Simulation summary

With r2SCAN with the gap of HSE06, with independent particles, we obtain for double perovskite tricalcium tungstate a film k at 365 nm of 0.00 and a film refractive index at 365 nm of 2.18.

With r2SCAN, with independent particles, we obtain for Sr2OsTaO6 (space group C2/m) a film k at 365 nm of 1.08 and a film refractive index at 365 nm of 1.56.

Calculations on B2 MnZn with r2SCAN, with independent particles yield a film k at 365 nm of 2.60 and a film refractive index at 365 nm of 3.49.

Calculations on Ruddlesden-Popper Sr3Mo2O7 (space group I4/mmm) with r2SCAN, with independent particles yield a film k at 365 nm of 0.13 and a film refractive index at 365 nm of 2.01.

With r2SCAN+U with the gap of HSE06, with independent particles, we obtain for Y2W2O7 (space group C2/m) a film k at 365 nm of 0.08 and a film refractive index at 365 nm of 2.37.

Calculations on Ta11Al4 (space group P2/m) with r2SCAN, with independent particles yield a film k at 365 nm of 2.76 and a film refractive index at 365 nm of 2.46.

Calculations on MgAl2GeN4 (space group Pmn21) with r2SCAN with the gap of HSE06, with independent particles yield a film k at 365 nm of 0.00 and a film refractive index at 365 nm of 2.16.

Calculations on Gd2BiO2 (space group I4/mmm) with r2SCAN, with independent particles yield a film k at 365 nm of 1.06 and a film refractive index at 365 nm of 2.77.